First-principles data

Within GGA-PBEsol, a nanosheet of HfZr2TaS8 is found to have a DOS near E_F (about ±0.4 eV) of 0.289 states/eV per atom.

Within GGA-PBEsol, tetragonal SnSiGe2(110) surface [I-42d] (H-capped slab of thickness 8.3 Å) is found to have an E_vac − E_VBM of 4.6 eV.

Within GGA-PBEsol, neutral ruthenium on the platinum site in cubic Ru3Pt [Pm-3m] (in the platinum-rich limit, using a cell of 32 atoms) (remark: doubtful) is found to have a ΔE_f of 0.2 eV.

A fluorine-for-oxygen substitution in monoclinic GeSiN2O [Cc] (1 out of 6) was studied in GGA-PBEsol, where its net spin magnetization integrated over the cell equals 1 μ_B and its maximum atom-resolved spin moment equals 0.217 μ_B.

Ga substituting for Al (site 1 of 3) in ZnAl6 [R-3m] (1 in 24) was studied in LAK, where its DOS near E_F (about ±0.4 eV) equals 0.314 states/eV per atom.

Within r2SCAN+rVV10, neutral nickel on the zirconium site in AuBe5-type ZrNi5 (in the zirconium-rich limit, using a cell of 24 atoms) (remark: doubtful: it includes the strain energy of another functional's geometry) is found to have a ΔE_f of 4.4 eV.

Within r²SCAN, rhombohedral PtAuIn4(11-20) surface [R-3m] (slab thickness = 4.6 Å) is found to have a DOS near E_F (about ±0.2 eV) of 0.510 states/eV per atom.

A fluorine-for-nitrogen substitution (next to 6 Zr) in triclinic Hf3Zr4N7 [P-1] (1 out of 14) was studied in GGA-PBE, where its substitution energy equals 0.4 eV.

Within SevenNet-0 (machine-learned potential), cubic Na4Ta3NbO12 [Im-3m] is found to have a Debye characteristic temperature from elastic data of 578.7 K.

Within GGA-PBEsol, monoclinic Au2Ag3Pd3In2 [Pm] is found to have a formation energy from the elements of -0.1 eV atom⁻¹.

Within DFT-LDA, a neutral C vacancy in Ge5C [P3m1] (24-atom cell) is found to have a DOS near E_F (about ±0.4 eV) of 0.195 states/eV per atom.

Within DFT-LDA, a phosphorus-for-oxygen substitution in a sheet of H2CdO2 (7.14% P substitution) is found to have a net spin magnetization integrated over the cell of 1 μ_B and a maximum atom-resolved spin moment of 0.276 μ_B.

orthorhombic NbW(010) surface [Cmmm] (slab thickness = 13.5 Å) was studied in r2SCAN+SOC, where its electron work function equals 4.7 eV.

Within GGA-PBEsol, tetragonal FeCoO2(110) surface [P4/mmm] (slab thickness = 8.5 Å) (remark: not the ground state) is found to have an electron work function of 4.2 eV.

triclinic Mg6CdHgZn4O12 [P1] was studied in DFT-LDA (remark: doubtful: the cell isn't fully relaxed), where its mean atomic volume equals 12 Å³/atom.

Within DFT-LDA, Cd2Hg2S3Se [Pmm2] is found to have an arithmetic mean of the Voigt and Reuss shear moduli of 16.41 GPa, a Young's modulus (Voigt–Reuss–Hill average) of 45.27 GPa, a polycrystalline Poisson's ratio ν (Hill average) of 0.379, a polycrystalline longitudinal sound velocity of 3.586 km/s, a S-wave velocity of the polycrystalline material of 1.582 km/s and a Debye characteristic temperature from elastic data of 181.0 K.

Within DFT-LDA, orthorhombic nickel germanide(010) surface (slab thickness = 3.4 Å) is found to have an electron work function of 5.1 eV.

Within GGA-PBEsol, the (110) surface of Fe5Co2Ni3 [P2/m] (8.5 Å film) is found to have a DOS near E_F (about ±0.2 eV) of 0.980 states/eV per atom, a DOS spin polarization near E_F of -54.87 % and a maximum atom-resolved spin moment of 2.860 μ_B.

tetragonal TaNbP2O10 [P4mm] was studied in MACE-MPA-0 (machine-learned potential), where its mean atomic volume equals 13 Å³/atom.

Within RPBE, trigonal copper(I) phosphide [P-3c1] is found to have a DOS near E_F (about ±0.4 eV) of 0.136 states/eV per atom.

Within GGA-PBE, monoclinic Si6C3SnGe2 [Cm] is found to have a DOS near E_F (about ±0.4 eV) of 0.083 states/eV per atom.

Within GGA-PBE, InGa2ScO6 [Cm] is found to have a calculated density of 5.324 g/cm^3, an average nearest-neighbor distance of 1.962 Å and a mean interatomic distance between scandium and its 6 nearest neighbouring atoms of 2.142 Å.

As measured, undoped SiC (4H, P63mc) has a band gap of 3.26 eV (below 5 K). A neutral missing carbon atom (site 1 of 2) in 4H-silicon carbide (32 atoms/cell) was studied in GGA-PBEsol, where its computed max. energy gap near E_F equals 0.802 eV and its computed energy separation between the highest filled and lowest empty states equals 0.040 eV.

Within HSE06@PBE, tetragonal HZO(100) surface [I-4m2] (slab thickness = 8.0 Å) is found to have a computed smallest direct gap of 6.221 eV.